DFT results

Compound & Symmetry & Case & Functional & Remark & Volume [Å³ per atom] \\
\hline
Pb2MgSnTe4 & R3m & +2% (11-20) biaxial strain & HSE & - & 32.6 \\
Tl2SnPbS3 & Cm & - & HSE & - & 28.7 \\
SrAg2GaAl & Imm2 & - & r²SCAN & - & 22.1 \\
ZnInNO & Pmc2_1 & - & r²SCAN & - & 13.9 \\
As2OS2 & Cmc2_1 & - & LDA & doubtful: it relaxed to a cell whose proportions differ from the given one's by over 8% & 17.5 \\
Os2B3 & P6_3/mmc & - & PET-OMAD-S (machine-learned potential) & - & 9.5 \\
HfRuCoSi & F-43m & - & HSEsol & - & 13.7 \\
InGa3P3Sb & R3m & +0.5% biaxial strain in the (0001) plane & GGA-PBEsol & - & 23.6 \\